First-principles data

Calculations on orthorhombic O9Ta3Y [Pmc21, No. 26] with r²SCAN yield a net magnetic moment of 0.00 μB/atom.
With r²SCAN, we obtain for cubic PSi31 [I-43m, No. 217] a net magnetic moment of 0.00 μB/atom.